Computed values

## HfZrO4 (Pc, monoclinic), defect pair of La substituting for Hf and an O vacancy defect, polar orthorhombic phase, Hf and Zr in alternate (001) planes, charge 0, spin 1/2, on the O site with 2 Hf and 1 Zr at a mean 2.11 Å, about C1 symmetry, nucleus: Hf with 6 O at 2.03 to 2.22 Å, 3.6 Å from the atom with the most spin
DD-PBE0 on HSE06 geometries results
Voronoi spin population of the atom: 0.143 electrons

## reaction Mo(CH2CHCH2)Cp(CO)2* + O* → Mo(CH2CHCH2)(CO)2* + cyclo[CH(O)CHCHCHCH]* on Mo(321)
rev-vdW-DF2 results
remark: this method missed its lab check; an adsorbate's ring lies on the surface, and has nearly left its metal; the barrier may be far too high, as the path may not begin at the reactant's lowest pose; only an estimate, as no saddle converged
activation energy relative to the separately adsorbed reactants: 2.41 eV

## MgO, interstitial Fe (Fe_i) diffusion, path: the lowest for long-range travel, charge +2
DFT (r2SCAN) results
remark: a rival form or path lies close; the supercell may bias an open shell's anisotropy; not checked against measurements
minimum ∂E_m/∂ε_biax over orientations, (001) plane, tensile strain positive: -119 meV/%
highest slope of migration energy vs. tensile biaxial strain in the (001) plane among hop orientations: 42 meV/%
(∂E_m/∂ε)_min over orientations, uniaxial stress along [110], tension positive: -57 meV/%
max. dE_m/dε over orientations (uniaxial stress ∥ [110], tensile ε > 0): 25 meV/%

## low-density amorphous InGaZnO4 (4.75 g/cm³), In atom (bonded to 4 O and 1 H; to 5 O without the defect; 2.12 Å from the defect) at an O vacancy holding one H (charge +1; as H on metal; the missing O was bonded to 2 In and 1 Ga; nearest metals Ga at 1.7 Å, In at 2.2 Å, In at 2.3 Å, Ga at 3.0 Å and Zn at 3.1 Å)
LAK on r2SCAN geometries results
remark: such values missed their lab check, which had only other elements; a learned potential made the glass
C_Q (e²qQ/h) of ¹¹⁵In: 228 MHz